Simulation summary

At the PET-MAD-S 1.6 (machine-learned potential) level, In2Ga2NSb3 (P3m1) (+1.2% shear strain between [11-20] and [0001]) (remark: without LO-TO splitting) shows a top zone-centre optical mode of 521 1/cm.
According to HSE, dimanganese nitride (P6<sub>3</sub>/mmc, No. 194) (+2.4% equibiaxial strain in (0001)) (remark: without LO-TO splitting) has a top zone-centre optical mode of 609 1/cm.
According to SevenNet-l3i5 (machine-learned potential), TiTaMo<sub>2</sub> (Pmmm, No. 47) (remark: without LO-TO splitting) has a top zone-centre optical mode of 231 1/cm.
According to GGA-PBEsol, KCd<sub>2</sub>GaSe<sub>4</sub> (I-4, No. 82) (remark: without LO-TO splitting) has a top zone-centre optical mode of 226 1/cm.